Sc0.75Mn0.25S (Fm-3m), disordered solid solution by r²SCAN → volume 17.6 Å^3/atom
Cu2Al2SeS3 (C2), Mg on Al's site, in the growth that favours it most by r2SCAN with HSE06 band edges → ΔHf (EF = E_VBM + Eg/2) 0.02 eV
zinc-blende GeSi (F-43m), W on Ge's site by r2SCAN with HSE06 band edges (remark: further charges may be stable) → no. of unpaired e⁻ (charge 0) 2, no. of unpaired e⁻ (charge -1) 1, no. of unpaired e⁻ (charge -2) 0.00
hexagonal YNi2Al3 (P6/mmm), (10-10) face, a half layer of Al termination above Ni by r²SCAN → surface energy per unit area 1.77 J/m²
Bi6MgO8(SO4)2 (C2), F on O's site, site 2b at 0 0.28 0.5 by r2SCAN with HSE06 band edges → no-phonon line energy for hole trapping by the defect in charge state 0 3.66 eV, lattice reorganization energy λ (h⁺ capture, initial q = 0) 1.39 eV, ⟨ħω⟩ (h⁺ capture, initial q = 0) 42 meV, Huang–Rhys factor (lower bound) for hole capture in the 0 charge state 33.2, crossing-point barrier for nonradiative multiphonon hole capture by the center in charge state 0 0.92 eV, photoluminescence peak energy for radiative recombination of a valence-band hole with the defect in charge state 0 2.26 eV
cubic ordered Cd0.125Zn0.875Se (F-43m), Se-on-Zn antisite (SeZn), Wyckoff site 24g, x = 0.0, y = 0.25, z = 0.25 by r2SCAN with HSE06 band edges (remark: further charges may be stable) → (2+/+) defect level above the top of the valence band 0.13 eV, (2+/+) defect level below the bottom of the conduction band 2.09 eV, (+/0) defect level above the top of the valence band 0.58 eV, (+/0) defect level below the bottom of the conduction band 1.64 eV, (0/2−) defect level above the top of the valence band 1.74 eV, (0/2−) defect level below the bottom of the conduction band 0.47 eV
(Ag0.375Cu0.625)2CdGeS4 (Pmn2_1), disordered solid solution by r²SCAN → alloy mixing energy E_mix 8.1 meV atom⁻¹, interaction parameter Ω 0.138 eV per shared site, volumetric mass density 4.70 g/cm³, (V − V_Vegard)/V_Vegard -0.2 %
monoclinic Al4(P2S6)3 (C2), (001) face, 9 S termination above 3 P, from the bulk band edges by r2SCAN+rVV10 → electron affinity 3.92 eV
tetragonal GdRu2P2 (I4/mmm), (001) face, a half layer of Gd termination above P by r²SCAN → surface energy per unit area 1.22 J/m²
monoclinic Sc2Se2S (C2/m), Se self-interstitial (Se_i) by HSE06 → (2+/+) defect level above the top of the valence band 0.10 eV, (2+/+) defect level below the bottom of the conduction band 1.43 eV, (+/0) defect level above the top of the valence band 0.11 eV, (+/0) defect level below the bottom of the conduction band 1.42 eV
monoclinic Cu2CdGeTe2S2 (C2), Ni-for-Cu substitution (NiCu) by r2SCAN with HSE06 band edges → (+/0) defect level above the top of the valence band 0.55 eV, (+/0) defect level below the bottom of the conduction band 0.49 eV
monoclinic AgV3O8 (P2_1/m), (001) face, O termination above V, from the bulk band edges by HSE06 → VBM depth below vacuum 8.46 eV
ilmenite-type ZnSiO3 (R-3), (0001) face, Zn termination above 3 O, from the bulk band edges by r²SCAN → VBM depth below vacuum 6.16 eV
α-P3N5 (C2/c), (20-1) face, a half layer of P termination above P and N by r²SCAN → outward relaxation of surface P atoms relative to the slab center 0.11 Å
tetragonal Ta2Au (P4_2/mnm), (001) face, a half layer of Ta termination above Ta6Au5 by r²SCAN → outward relaxation of surface Ta atoms relative to the slab center -0.25 Å
monoclinic V2O3(SeO4)2 (C2/c), Cl-for-O substitution (Cl_O), frac. coords [0.15, 0.12, 0.91], Wyckoff symbol 8f by HSE06 → (+/0) defect level above the top of the valence band 1.94 eV, (+/0) defect level below the bottom of the conduction band 1.80 eV, (0/−) defect level above the top of the valence band 3.65 eV, (0/−) defect level below the bottom of the conduction band 0.09 eV
In0.369Ga0.631P (F-43m), random alloy by HSE06 → band gap from the valence band maximum to the conduction band edge near k = (0.85, 0, 0) 2.30 eV, bandgap Eg (VBM → CB at L) 2.35 eV, band gap from the valence band maximum to the conduction band edge near k = (0.39, 0.39, 0.39) 2.41 eV
orthorhombic ScCr6Ge6 (Amm2), (100) face, a half layer of Ge termination above Ge by r²SCAN → workfunction 4.84 eV
tetragonal TbMn4Al8 (I4/mmm), (100) face, TbAl4 termination above Al and, on the other side, Al termination above Al and 4 Mn by r²SCAN → surface energy γ̄ (mean of top and bottom surfaces) 1.55 J/m², directionally averaged mean tensile surface stress f 0.3 N/m
α-NbO2 (I4_1/a) by r²SCAN → formation energy relative to the convex hull 0.0 meV atom⁻¹, cohesive energy per atom 6.83 eV/atom, volumetric mass density 5.88 g/cm³; vs lab value: cohesive energy = 6.9272 eV per atom (tetragonal, 0 K), density = 5.9 g/cm³ (single crystal, 293 K)
monoclinic La2BC (C2/m) by r2SCAN+rVV10 → vertical distance between the top and bottom atoms of a layer 3.42 Å, centre-to-centre layer separation in the crystal 6.97 Å, shortest interatomic distance between layers 4.47 Å
cubic Dy4MgRh (F-43m), (100) face, 4 Dy termination above Dy and 2 Mg by r²SCAN → workfunction 2.92 eV
cubic Ba2ZnMoO6 (Fm-3m), (100) face, a half layer of Ba termination above O by r²SCAN → surface energy per unit area 0.98 J/m²
tetragonal PrNi2P2 (I4/mmm), (101) face, P termination above Ni by r²SCAN → isotropic surface stress f (tensile positive) 1.2 N/m